Simulation summary

Task: estimate the DFT (PBE) result for a two-dimensional (2D) nanosheet of MgO.
Answer: max. Γ phonon freq. (computed cell) 638.0 cm-1

Task: estimate the MACE-MPA-0 (machine-learned potential) result for Ta [I4/mmm].
Answer: max. Γ phonon freq. (computed cell) 138.3 cm-1

Task: estimate the MACE-MPA-0 (machine-learned potential) result for WGe [P213].
Answer: max. Γ phonon freq. (computed cell) 244.0 cm-1

Task: estimate the MACE-MPA-0 (machine-learned potential) result for cubic TiBaO3.
Answer: max. Γ phonon freq. (computed cell) 716.2 cm-1

Task: estimate the DFT (PBEsol) result for CdO [Fm-3m].
Answer: max. Γ phonon freq. (computed cell) 432.1 cm-1

Q: What does PET-OMAD-S (machine-learned potential) give for simple cubic Ge [Pm-3m]?
A: The max. Γ phonon freq. (computed cell) is 147.9 cm-1.

Task: estimate the PET-OMat-S (machine-learned potential) result for zinc-blende CdS.
Answer: max. Γ phonon freq. (computed cell) 273.8 cm-1

Q: What does MACE-MPA-0 (machine-learned potential) give for BiSrNO2 [I4/mcm]?
A: The max. Γ phonon freq. (computed cell) is 573.4 cm-1.